Calculated properties

formula, system, functional, height of Sb above the clean surface's top atoms [Å], displacement of Sb from the lattice site [Å], distance from Sb to the nearest Si [Å], distance from Sb to the nearest Ti [Å], Bader charge of Sb [e], largest displacement of a host atom [Å]
Sb substituting for one Si atom at a depth of 5.0 Å in Si/Ti-terminated TiSi(210), a > c > b, rev-vdW-DF2, -4.95, 0.13, 2.60, 2.61, -0.99, 0.19
Sb in place of one Si atom 0.5 Å below the Si/Ti-terminated C54-TiSi2(131) surface, axes a < b < c, rev-vdW-DF2, 0.05, 0.60, 2.66, 2.71, -0.40, 0.36